According to DFT-r2SCAN, a pair made of fluorine at an interstitial site and a substitutional indium dopant in Ge-I (experimental lattice constants, q = 0) has a Bader partial charge q on one germanium atom lying 2.5 Å from the defect center of -0.12 e, a Bader partial charge q on one germanium atom lying 2.8 Å from the defect center of 0.45 e, a Ge Bader charge (mean of 2 atoms, 3.0 Å from defect centre) of -0.15 e, a Ge Bader charge (mean of 2 atoms, 3.7 Å from defect centre) of 0.02 e, a Ge Bader charge (mean of 2 atoms, 3.9 Å from defect centre) of 0.00 e and a Bader partial charge q on one germanium atom lying 4.0 Å from the defect center of -0.02 e.